Vacancy-assisted Ga migration in ZrN (space group Fm-3m) (on the N sublattice, in a pair with one N vacancy) was studied in r2SCAN meta-GGA (remark: not checked against measurements), where its solute-vacancy binding energy (positive if they attract) equals 0.18 eV.